formula & space group & case & functional & remark & result \\
\hline
YScN2 & Pmmm & neutral scandium monovacancy (VSc) (site 2 of 2), 24 atoms per supercell & TASK & doubtful: the moment doesn't fit the electron count, so bands are partly filled on this k-mesh & net spin magnetization integrated over the cell 2.824 μB; maximum site-projected spin moment 0.378 μB \\
Mo2V2S3Se5 & Pm & niobium-on-molybdenum substitution (Nb(Mo)) (next to 4 S and 2 Se), substituted fraction x = 1/4 & hybrid DFT (HSE06) & doubtful: the cells may be in different spin or electronic states, so their differences needn't come from the stated change & net spin magnetization integrated over the cell 4.79 μB \\